Ti2Ni-type Hf₂Co(100) (spin-unpolarized) was studied in DFT-r2SCAN, where its γ_surf equals 2.07 J/m2.
The (110) surface of Zn8TeSe7 [F-43m] was studied in DFT-r2SCAN, where its γ_surf equals 0.39 J/m2.
The (0001) surface of CaBi2Te4 [R-3m] was studied in r2SCAN+rVV10, where its γ_surf equals 0.15 J/m2.
Within r2SCAN+rVV10, La₅SbTe₄(310) [I4/m] is found to have a γ_surf of 0.62 J/m2.
The (10-1) surface of La2IrO6 [P21/c] was studied in DFT-r2SCAN, where its γ_surf equals 0.88 J/m2.
infinite-layer SrFeO₂(001) was studied in DFT-r2SCAN, where its γ_surf equals 1.17 J/m2.
Within r2SCAN+rVV10, the (012) face of europium dysprosium copper sulfide EuDyCuS₃ [Pnma] is found to have a γ_surf of 0.94 J/m2.
Within DFT-r2SCAN, the (100) face of Pb₂ZrTiO₆ (PZT 50/50) [I4mm] is found to have a γ_surf of 0.99 J/m2.
Within DFT-r2SCAN, the (100) face of iron iridium silicide Fe₅IrSi₂ [P-4m2] is found to have a γ_surf of 2.09 J/m2.
The (001) face of Zr₅AlSn₂ intermetallic [I4/mcm] was studied in DFT-r2SCAN, where its γ_surf equals 1.61 J/m2.
The (10-1) face of scandium tantalum nitride Sc₃TaN₄ [P2/c] was studied in DFT-r2SCAN, where its γ_surf equals 1.44 J/m2.
The (221) face of potassium zinc oxide K₂Zn₃O₄ [C2/c] was studied in DFT-r2SCAN, where its γ_surf equals 0.64 J/m2.